Calculated properties

Crystal  Case  Functional  Remark  Shortest distance from the molecule's N to the surface's H [Å]  Elongation of the molecule's most stretched Ta-N bond on adsorption [%]  Net Bader charge of the adsorbed molecule [e]
amorphous SiO2 with 4.1 OH per 100 Å² of surface  (tert-butylimido)tris(dimethylamido)tantalum adsorbed, 1.45 nm² supercell  r2SCAN+rVV10  one patch of a glass that a learned potential made; the slab has a lower form  1.63  3  0.14